DFT-PBEsol predicts that Si3Ge2Sn (Imm2) has a computed gap between filled and empty levels of 0.116 eV.
DFT-r2SCAN predicts that W3VTi6Si6 (P312) (remark: doubtful: the average over energy may be far from the value at the Fermi level itself, and can even change the other way) has a density of states within about 0.4 eV of the Fermi level of 0.620 states/eV per atom.
DFT (LDA) gives Hg substituting for Ga (site 3 of 3) in Ga3AlO6 (R3) (1 in 12) a net spin moment of the cell of 1 μB and a largest spin moment on one atom of 0.138 μB.
DFT-PBE predicts that HfTiV2O8 (C222) has a density of states within about 0.4 eV of the Fermi level of 0.420 states/eV per atom, a spin polarisation near the Fermi level of 94.44 % and a largest spin moment on one atom of 0.962 μB.
DFT-PBEsol gives Pt2Mo-type Ni2Mo (Immm) a density of states within about 0.2 eV of the Fermi level of 0.712 states/eV per atom and a mean Fermi velocity of 3.825 10⁵ m/s.
DFT-PBE predicts that Sc(W) in HfWO4 (Cmmm) (1 of 4 replaced) (remark: doubtful) has a density of states within about 0.4 eV of the Fermi level of 0.433 states/eV per atom.
PET-OMat-S (machine-learned potential) gives a neutral Si vacancy in TiTaSi2 (R-3m) (28-atom cell, from the pure elements) a formation energy of 1.73 eV.
DFT (LDA) predicts that a PtLi(11-20) slab (P-6m2) (film thickness 4.1 Å) has a work function of 4.02 eV.
DFT-r2SCAN gives Ga2ScLa3Te9 (P31m) (remark: doubtful: it includes the strain energy of another functional's geometry) a formation energy of -1.14 eV per atom.
r²SCAN0 gives In3ScO6 (R3) a computed band gap of 4.83 eV.
DFT-PBEsol gives a B20 NiSi(0 0 1) slab (film thickness 8.9 Å) a surface energy of 1.09 J/m².
DFT-PBE gives Sb substituting for Ti in Zr2TiSiO8 (I-4m2) (1 in 4) a lattice constant a of 6.779 Å, a lattice constant c of 6.300 Å, a mean distance from the doped site to its 4 nearest neighbours of 1.971 Å and a change in volume per atom of 1.502 %.
DFT-PBEsol gives the (11-20) surface of TaNbP2 (P-6m2) (8.2 Å film) a surface energy of 2.72 J/m².
DFT (LDA) predicts that TiZrSr2O6 (P4/mmm) has a density of 5.404 g/cm³, a mean distance to the nearest neighbour of 2.122 Å, a lattice constant a of 5.612 Å, a lattice constant c of 4.003 Å and a mean distance from Sr to its 12 nearest neighbours of 2.815 Å.
DFT-r2SCAN predicts that As substituting for Te in ZnHgSTe (Pmm2) (1 in 8) has a lattice constant a of 4.091 Å, a lattice constant b of 4.266 Å, a lattice constant c of 6.089 Å, a mean distance from the doped site to its 4 nearest neighbours of 2.484 Å and a change in volume per atom of -1.721 %.
PET-MAD-S 1.6 (machine-learned potential) gives a neutral C vacancy (site 3 of 3) in Si6C5Ge (Pmm2) (48-atom cell, from the pure elements) a formation energy of 4.56 eV.
DFT-r2SCAN gives Va(Ga)^× (site 3 of 3) in GaInTe2 (Pm) (periodic cell with 24 atoms) (remark: doubtful) a density of states within about 0.4 eV of the Fermi level of 0.327 states/eV per atom.
WC gives TaScLu2O7 (Ama2) (remark: doubtful: it includes the strain energy of another functional's geometry) an energy of mixing from Lu3TaO7 and Sc3TaO7 in the C2221 structure of -14.41 meV/atom.
GLLB-SC gives an ultrathin sheet of ScBiSb2Se2Te4 a hole mass (harmonic mean over directions) of 0.820 m_e.
DFT-PBEsol predicts that Cd3ZnSe4 (Cm) has a shortest distance between two atoms of 2.463 Å.
PBE+D3(BJ) predicts that Ga2TeSe (P3m1) has a bulk modulus of 29 GPa.
DFT-PBEsol predicts that a NiIr2Si6(1 0 0) slab (I4/mmm) (film thickness 5.9 Å) has a work function of 4.89 eV.
DFT-PBEsol gives the (10-10) surface of ScNbInC (P63mc) (14.1 Å film) (remark: doubtful: it includes the strain energy of another functional's geometry) a surface energy of 2.41 J/m².
WC predicts that an AgCo(11-20) slab (R-3m) (film thickness 6.8 Å) has a net magnetic moment of 0.90 μB per atom.